With PET-OMat-S (machine-learned potential), we obtain for Ta3Cr in #123 ((100)-plane biaxial strain: +1%) a lowest optical phonon at the zone centre (negative if imaginary) of 89.79 cm⁻¹.
With DFT-PBEsol, we obtain for Ag2CdSnS2Se2 in #42 a lowest optical phonon at the zone centre (negative if imaginary) of 28.37 cm⁻¹.